rutile MnF2 (P42/mnm) by revTPSS (remark: without LO-TO splitting) -> ω_max(Γ) 451 cm⁻¹; vs lab value: highest zone-centre phonon = 476 cm⁻¹ (rutile, single crystal, 298 K, B2g, highest Raman-active mode; infrared modes not listed, Raman scattering)
rock salt stannous telluride (#225) by PBEsol (remark: without LO-TO splitting) -> ω_max(Γ) 33 cm⁻¹; vs lab value: zone-centre TO phonon = 3.2 meV (rock salt, 4 K)